Crystal & Theory & Remark & Nearest-neighbor Ru distance at the saddle point of the minimum-barrier hop [angstrom] & Transition-state height above the clean surface's topmost atom, for the lowest-barrier hop [angstrom] & Bader charge at the saddle point of the lowest-barrier hop [e] & Size of the adatom's Hirshfeld spin moment at the activated state of the easiest hop [Bohr magnetons] \\
\hline
individual copper adatom on a two-monolayer pseudomorphic ruthenium film on Pt(111) & r2SCAN+rVV10 & the added element's arrangement is assumed & 2.44 & 1.93 & 0.01 & 0.00 \\